Simulation summary

At the PBEsol level, Rh2Ta (Immm, orthorhombic) (cell parameters taken from TaPt2) shows a density of states within about 0.2 eV of the Fermi level of 1.109 states/eV per atom and a mean Fermi velocity of 3.130 10⁵ m/s. At the OFR2 level, Ni4SbSn (P4mm, tetragonal) shows a density of states within about 0.2 eV of the Fermi level of 0.706 states/eV per atom. According to LDA, Ge2Nb2SiTi3Zr (Amm2, orthorhombic) (-1.2% biaxial strain parallel to (010)) has a density of states within about 0.2 eV of the Fermi level of 0.377 states/eV per atom. According to r²SCAN, C3Hf3NV (R3m, rhombohedral) has a density of states within about 0.2 eV of the Fermi level of 0.197 states/eV per atom. According to MS-PBEl, Al4Cu2Rh (Cmmm, orthorhombic) (-2% biaxial strain parallel to (001)) has a density of states within about 0.2 eV of the Fermi level of 0.245 states/eV per atom. According to PBEsol, nickel digermanide (C2/m, monoclinic) (uniaxial strain ε = +3% along [100]) has a density of states within about 0.2 eV of the Fermi level of 0.373 states/eV per atom, an energy relative to the unstrained cell of 5.546 meV/atom and a uniaxial stress, positive in tension of 3.814 GPa. According to r²SCAN, Ni6IrCo (P4/mmm) has a density of states within about 0.2 eV of the Fermi level of 1.232 states/eV per atom, a spin polarisation near the Fermi level of -72.88 % and a largest spin moment on one atom of 1.976 μB. According to HSEsol, CdGa2Hf (P4/mmm, tetragonal) has a density of states within about 0.2 eV of the Fermi level of 0.268 states/eV per atom and a mean Fermi velocity of 9.151 10⁵ m/s. At the HSE06 level, Au2Ga2Pd3 (C2/m, monoclinic) shows a density of states within about 0.2 eV of the Fermi level of 0.274 states/eV per atom. At the TPSS level, IrCo2RuSi4 (Pmmm) shows a density of states within about 0.2 eV of the Fermi level of 0.416 states/eV per atom. According to r²SCAN+SOC, CGeLaMn2Si (P4mm, tetragonal) has a density of states within about 0.2 eV of the Fermi level of 0.462 states/eV per atom, a largest spin moment on one atom of 3.168 μB and a largest orbital moment on one atom, in size of 0.006 μB. According to r²SCAN, TiMoN2 (P63/mmc) (+1.5% shear strain between [1-100] and [0001]) has a density of states within about 0.2 eV of the Fermi level of 0.425 states/eV per atom, an energy relative to the unstrained cell of 1.539 meV/atom and a shear stress of 3.310 GPa. According to PBEsol, Mo2Co3Ag2 (R3m) has a density of states within about 0.2 eV of the Fermi level of 1.072 states/eV per atom, a spin polarisation near the Fermi level of -26.27 % and a largest spin moment on one atom of 1.765 μB. At the PBEsol+SOC level, CsNbCl3 (P63/mmc) (remark: doubtful: a missing or small moment may come from starting with too little spin, or none) shows a density of states within about 0.2 eV of the Fermi level of 0.385 states/eV per atom. According to PBEsol, Ga3Rh4Zr (R-3m, rhombohedral) (-2% biaxial strain parallel to (0001)) has a density of states within about 0.2 eV of the Fermi level of 0.514 states/eV per atom, an energy relative to the unstrained cell of 11.22 meV/atom and a mean in-plane stress, positive in tension of -6.072 GPa. According to r²SCAN, Ba2CdPb7 (P-4m2) (on the lattice of Ba2CdIn7) has a density of states within about 0.2 eV of the Fermi level of 0.366 states/eV per atom. At the PBEsol level, PdScSn (P-62m, hexagonal) shows a density of states within about 0.2 eV of the Fermi level of 0.349 states/eV per atom. At the optPBE-vdW level, In5PdY3 (P-62m, hexagonal) (uniaxial strain ε = -1.5% along [1-100]) shows a density of states within about 0.2 eV of the Fermi level of 0.324 states/eV per atom. According to HSE06, Hf2NiSi2 (C2/m, monoclinic) (+1.2% biaxial strain parallel to (001)) has a density of states within about 0.2 eV of the Fermi level of 0.361 states/eV per atom, an energy relative to the unstrained cell of 3.481 meV/atom and a mean in-plane stress, positive in tension of 3.174 GPa. At the HSE06 level, Ge5Nb2SiTa (C2, monoclinic) (-1.2% biaxial strain parallel to (001)) (remark: doubtful) shows a density of states within about 0.2 eV of the Fermi level of 0.308 states/eV per atom. At the r²SCAN+D3(BJ) level, Cd2FN (I4_1/amd, tetragonal) shows a density of states within about 0.2 eV of the Fermi level of 0.091 states/eV per atom. According to PBEsol, PtTe (P6_3/mmc, hexagonal) has a density of states within about 0.2 eV of the Fermi level of 0.537 states/eV per atom and a mean Fermi velocity of 6.741 10⁵ m/s. According to LDA, Zr2GaB (R-3m) has a density of states within about 0.2 eV of the Fermi level of 0.496 states/eV per atom and a mean Fermi velocity of 4.398 10⁵ m/s. According to TPSS, HfPd4Pt2Zr (P4/mmm, tetragonal) has a density of states within about 0.2 eV of the Fermi level of 0.283 states/eV per atom.